First-principles data

crystal	space group	method	result
SnGeSi2	I-42d	r2SCAN meta-GGA	elastic constant C11 124 GPa; elastic constant C12 47.0 GPa; elastic constant C13 47.4 GPa; elastic constant C33 122 GPa; elastic constant C44 62.9 GPa; elastic constant C66 62.8 GPa
ErAl2Ge2	P-3m1	r2SCAN meta-GGA	elastic constant C11 123 GPa; elastic constant C12 58.0 GPa; elastic constant C13 55.1 GPa; elastic constant C33 139 GPa; elastic constant C44 59.4 GPa; elastic constant C14 17.0 GPa
Al2TeO6	P42/mnm	r2SCAN meta-GGA	elastic constant C11 328 GPa; elastic constant C12 177 GPa; elastic constant C13 137 GPa; elastic constant C33 512 GPa; elastic constant C44 156 GPa; elastic constant C66 234 GPa
Nb2W3Mo2	R-3m	r2SCAN meta-GGA	elastic constant C11 413 GPa; elastic constant C12 181 GPa; elastic constant C13 203 GPa; elastic constant C33 384 GPa; elastic constant C44 135 GPa; elastic constant C14 -25.4 GPa
Ba₄PdCu	P2/m	r2SCAN+rVV10	elastic constant C46 -2.1 GPa
CsKAgSb	P2₁/m	r2SCAN+rVV10	elastic constant C46 2.6 GPa
SrNi₂(PO₄)₂	P1̄	r2SCAN+U	elastic constant C24 0.8 GPa; elastic constant C25 9.0 GPa; elastic constant C26 10.3 GPa; elastic constant C34 3.7 GPa; elastic constant C35 7.9 GPa; elastic constant C36 0.6 GPa
MgAl2Te2Se2	C2	r2SCAN+rVV10	elastic constant C46 -0.4 GPa
In₃Se₂S₂	C2/m	r2SCAN meta-GGA	elastic constant C11 79.2 GPa; elastic constant C12 26.4 GPa; elastic constant C13 26.8 GPa; elastic constant C22 111 GPa; elastic constant C23 29.9 GPa; elastic constant C33 88.2 GPa
Y₃Ga₂Al₇	Cmmm	r2SCAN meta-GGA	elastic constant C44 64.3 GPa; elastic constant C55 68.0 GPa; elastic constant C66 61.1 GPa
LaPt₃Si	P4mm	r2SCAN meta-GGA	elastic constant C11 221 GPa; elastic constant C12 106 GPa; elastic constant C13 130 GPa; elastic constant C33 241 GPa; elastic constant C44 67.7 GPa; elastic constant C66 48.7 GPa
Nb14S5	Pnma	r2SCAN meta-GGA	elastic constant C11 307 GPa; elastic constant C12 130 GPa; elastic constant C13 148 GPa; elastic constant C22 324 GPa; elastic constant C23 137 GPa; elastic constant C33 303 GPa
Y₃Ir₂In₃	P6̄2m	r2SCAN meta-GGA	elastic constant C11 142 GPa; elastic constant C12 72.0 GPa; elastic constant C13 71.9 GPa; elastic constant C33 113 GPa; elastic constant C44 53.7 GPa
ScRhZn₄	F4̄3m	r2SCAN meta-GGA	elastic constant C11 252 GPa; elastic constant C12 73.8 GPa; elastic constant C44 82.5 GPa
Cr₄RhIr	F4̄3m	r2SCAN meta-GGA	elastic constant C11 449 GPa; elastic constant C12 208 GPa; elastic constant C44 160 GPa
Ba3SrNi	Cc	r2SCAN+rVV10	elastic constant C11 23.6 GPa; elastic constant C12 2.8 GPa; elastic constant C13 8.0 GPa; elastic constant C22 23.4 GPa; elastic constant C23 7.5 GPa; elastic constant C33 17.9 GPa